First-principles data

BaFe2C2 (space group I4/mmm), +1.5% biaxial strain in the (001) plane by hybrid DFT (HSE06) => cell volume per atom 14 Å^3/atom